Simulation summary

crystal & symmetry & case & method & remark & result \\
\hline
TaC & Fm-3m & under [111] uniaxial tensile stress & RPBE & past the first instability in r2SCAN & true stress σ at a tensile strain of 12.5% 47.8 GPa; true stress σ at a tensile strain of 15% 55.3 GPa; true stress σ at a tensile strain of 17.5% 61.7 GPa; true stress σ at a tensile strain of 20% 67.3 GPa; true stress σ at a tensile strain of 22.5% 72.2 GPa; true stress σ at a tensile strain of 25% 76.0 GPa \\
Cu & Fm-3m & ordered alloy with Si on 1 of 16 Cu sites, neutral Cu15Si cell of symmetry Im-3m, in tension along [110], other stresses relaxed & RPBE & - & true stress σ at a tensile strain of 8.8% 4.00 GPa; true stress σ at a tensile strain of 10% 3.61 GPa \\
Rh & Fm-3m & under [211] uniaxial tensile stress & DFT (r2SCAN) & run without spin, though a magnetic state lies lower at the highest stress & true stress σ at a tensile strain of 1% 4.17 GPa; true stress σ at a tensile strain of 2.5% 9.83 GPa; true stress σ at a tensile strain of 5% 17.7 GPa; true stress σ at a tensile strain of 7.5% 23.5 GPa \\
VN & Fm-3m & under [100] uniaxial tensile stress & RPBE & in r2SCAN the structure is unstable, or nearly so, even before it's strained & true stress σ at a tensile strain of 1% 4.69 GPa; true stress σ at a tensile strain of 2.5% 10.7 GPa; true stress σ at a tensile strain of 5% 18.2 GPa; true stress σ at a tensile strain of 7.5% 22.9 GPa; true stress σ at a tensile strain of 10% 25.5 GPa; true stress σ at a tensile strain of 12.5% 26.7 GPa \\